the aqueous cleavage of the Si-N bond of SiF3-NHSiH3 (a cluster model of silicon nitride) by acid hydrolysis with H3O⁺, 1 further explicit water, etchant at 1 mol/L, associative path
functional: ωB97M-V/C-PCM//B3LYP-D4
remark: this method missed its lab check; with so few waters the barrier may be far off; ωB97M-V's Si-N barriers are far below those from measured etch rates
Gibbs free energy barrier at 25 °C (largest rise from the reactants or any preceding minimum): 51.0 kJ mol⁻¹
base-10 logarithm of the per-bond Eyring rate in s⁻¹ at 25 °C and an etchant concentration of 1 mol L⁻¹: 3.9

7-layer stack of H-MoTe2 in AbA BcB CaC AbA BcB CaC AbA stacking, bottom-up stacking notation, uppercase anions
functional: optB86b-vdW
remark: not checked against measurements; sensitive to the choice of valence shells
interlayer E$_{bind}$ (per interface): 24.98 meV Å⁻²

CH2OH adsorbed on Ir(111) precovered with 2.9 CH2CHCH2 per nm², 1.03 nm² cell
functional: RPBE//rev-vdW-DF2
remark: the same calculation in rev-vdW-DF2 missed its lab check on clean surfaces
E$_{f}$ [CH$_{4}$(g)/H$_{2}$O(g)/H$_{2}$(g) reference]: 2.31 eV
adsorption energy difference from the bare surface (positive if weaker): 0.70 eV

cubic scandium oxide, N–N complex (N$_\text{O}$–N$_\text{O}$), charge +2, C2 symmetry, atom: the other of the defect's two N, with 1 N and 3 Sc as neighbours
functional: r2SCAN meta-GGA
Einstein frequency along the stiffest axis (all other atoms fixed): 1047 cm-1
single-atom vibrational frequency along the axis of intermediate stiffness with all other atoms frozen: 438 cm-1
lowest vibrational wavenumber from the single-atom partial Hessian (all other atoms frozen): 270 cm-1

Pt(CH$_{3}$)$_{2}$(cod) + SiH$_{2}$Cl$_{2}$ → Pt(SiHCl$_{2}$)(CH$_{3}$)(cod) + CH$_{4}$ in the gas phase (cod = 1,5-cyclooctadiene), cod: 1,5-cyclooctadiene
functional: PW6B95-D3(BJ)//ωB97X-D3(BJ)
remark: not checked against measurements
ΔH of reaction at 298 K: -134.0 kJ mol⁻¹

a shorted capacitor of polar (Pca21) ZrO2 (001) between W(110) electrodes, 8 cation planes thick, bcc W strained to fit the film, abrupt single-domain model, polarization counted from cubic fluorite, with 1/2 H added for each outermost cation at its top interface, polarized toward the top interface, at the interface that the polarization points away from
functional: r²SCAN+rVV10
remark: not checked against measurements
interfacial separation (outermost film cations to first electrode plane): 2.79 angstrom
buckling Δz of the first electrode plane: 0.25 angstrom
electrode Bader charge (half nearest the interface): 3.07 e/nm²
average Bader charge of the film's outermost O atoms: -1.26 e
maximum protrusion of film oxygen beyond the film's outermost cations: 1.40 angstrom

α-cristobalite SiO2(101) with 4.9 single silanols per nm², reaction Y-O-H* + SiMe3(NMe2) → Y-O-SiMe3* + HNMe2 (next cycle's ligand exchange; following O-H* + YCp3 → O-Y(C5H5)2* + CpH and then O-Y(C5H5)2* + H2O → O-Y(C5H5)(OH)* + CpH and then O-Y(C5H5)(OH)* + H2O → O-Y(OH)2* + CpH; the grafted Y is bonded to three O and one OH of the surface), 1.63 nm² cell
functional: HSE06-D3(BJ)//r²SCAN+rVV10
remark: a surface group had already gained or lost an atom, unlike in the equation; the reference surface relaxed to a lower form; the starting fragment isn't quite the equation's
theoretical initial band gap E$_{g}$ of the thin slab with its surface states: 6.19 eV
vacuum-aligned highest occupied eigenvalue of the initial slab: -7.60 eV
slab ε$_{LUMO}$ referenced to the vacuum level (before reaction): -1.41 eV
theoretical gap between the highest occupied and lowest unoccupied levels of the reacted thin slab (surface states included, any gaseous product removed): 6.08 eV
energy of the slab's highest occupied state with respect to vacuum after reaction and desorption of any gaseous byproduct: -7.36 eV
position of the reacted slab's lowest empty electronic state relative to E$_{vac}$ after release of any product gas: -1.28 eV

gaseous GeMe3(OH), name: hydroxytrimethylgermane
functional: binary-encounter-Bethe (BEB) theory on Hartree-Fock orbitals with an ωB97M-V threshold
remark: this method missed its lab check
σ$_{max}$ (total electron-impact ionization): 13.6 Å²

ScF$_{3}$ (100) facet at its site of sixfold coordination, ligand transfer F* + HCl → Cl* + HF, which hands Cl to a top Sc atom (originally bonded to 6 F), surface area of 1.62 nm² per cell
functional: transition-state theory on r²SCAN+rVV10
remark: this method missed its lab check on barriers; a barrierless path may exist; a higher saddle may lie on the way; a lower path may exist; the products lie above the transition state
log10 r (r in s⁻¹ per free site) from the gas phase at 1 Torr, 350 °C: 4.5

pristine Mo(110), C atom (in C11H10Co2O5; bonded to O and Co, and to 3 Mo of the surface; one of 4 alike) of the adsorbed product of the step CCTBA → CO* + C11H10Co2O5* (CCTBA dissociates at its Co-C bond), 0.89 nm⁻² coverage
functional: r²SCAN ΔSCF on r²SCAN+rVV10 geometries
remark: its lab check passed, but had no case like this; the product may have lower forms
C 1s binding energy (referenced to the Fermi level, calibrated to one measured line): 284.65 eV

monoclinic hafnium oxide [P2$_{1}$/c], Pd-on-Hf substitution (Pd$_\text{Hf}$), charge -3, spin 1/2, about C1 symmetry, nucleus: O with 3 Hf at 2.05 to 2.17 Å and 1 Pd at 2.12 Å, 2.12 Å from the atom with the most spin
functional: PBEsol on HSE06 geometries
¹⁷O isotropic hyperfine coupling constant: -31.8 MHz
axial component of the ¹⁷O hyperfine tensor, (A∥ − A$_{iso}$)/2: -6.75 MHz
quadrupolar coupling constant χ of oxygen-17: -1.30 MHz
Voronoi spin population of the atom: 0.044 electrons

amorphous In-Zn oxide (In:Zn = 2:1), In atom (bonded to 5 O; 2.28 Å from the defect) at an O vacancy (charge +2; the missing O was bonded to 4 In and 1 Zn; nearest metals In at 2.3 Å, In at 2.3 Å, Zn at 2.4 Å, In at 2.4 Å and In at 2.5 Å)
functional: LAK on r²SCAN geometries
remark: such values missed their lab check, which had only other elements; a learned potential made the glass
nuclear quadrupole interaction constant C_Q(¹¹⁵In): 117 MHz

bare wurtzite ZnO(10-10), N atom (in C2H6N; bonded to 2 C, and to 2 Zn of the surface) of the adsorbed product of the step Zr(NMe2)4 → Zr(NMe2)3* + NMe2*, coverage 0.75 per nm²
functional: HSE06 ΔSCF on r²SCAN+rVV10 geometries
remark: its lab check passed, but had no case like this; the product may have lower forms
N 1s core-level binding energy (CLBE, from the surface's pre-adsorption vacuum level, aligned to one measured peak): 403.14 eV

the gas-phase oxygen transfer NiCl2 + N2O → NiOCl2 + N2
functional: transition-state theory with Eckart tunneling on r²SCAN-D4//ωB97X-D3(BJ)
remark: the same calculation in ωB97M-V missed its lab check on rates; needs a change of spin, so may be far slower; a path in another spin may be far faster; a far lower saddle may exist
log10 of the rate constant in cm³ molecule⁻¹ s⁻¹ (100 °C, quintet path, high-pressure limit): -43.5
log10 of the rate constant in cm³ molecule⁻¹ s⁻¹ (200 °C, quintet path, high-pressure limit): -36.5
log10 of the rate constant in cm³ molecule⁻¹ s⁻¹ (300 °C, quintet path, high-pressure limit): -32.0
log10 of the rate constant in cm³ molecule⁻¹ s⁻¹ (400 °C, quintet path, high-pressure limit): -28.8

splitting of WO$_{2}$(C$_{2}$H$_{5}$)Cl* into co-products WO$_{2}$Cl* and C$_{2}$H$_{5}$* on the (110) face of tungsten
functional: r²SCAN+rVV10//rev-vdW-DF2
remark: the same calculation in rev-vdW-DF2 missed its lab check
activation barrier relative to the adsorbed reactant: 0.56 eV

amorphous In-Zn oxide (In:Zn = 5:1), O vacancy holding two H (charge 0)
functional: r2SCAN meta-GGA
remark: not checked against measurements; a learned potential made the glass; with the core hole its sign may differ; some sites aren't minima in HSE06; some sites include a lasting rearrangement of the glass
O 1s core-level shift ΔE$_{B}$ in the initial-state approximation, averaged over all O within 4 Å of the defect and referenced to those atoms without the defect (mean value for 8 sites): 0.02 eV
minimum over 8 defect sites of the mean initial-state O 1s core-level binding-energy shift of O atoms within 4 Å of the defect, relative to the same atoms without the defect: -0.07 eV
initial-state O 1s ⟨E$_{B}$(with defect) − E$_{B}$(without defect)⟩ over the same O atoms within 4 Å of the defect (maximum of 8 sites): 0.08 eV
scatter (1σ) of the initial-state O 1s binding-energy shift among 8 sites, each averaged over the O within 4 Å of the defect, relative to the same atoms without it: 0.05 eV